Sr2CoScPO3 (P4/nmm): calculated and measured properties

### Curie-Weiss temperature
| source | value | notes |
|---|---|---|
| DFT (r2SCAN) | 163 K | calculated |
| expt. | 6.8 K | polycrystal, Curie-Weiss fit |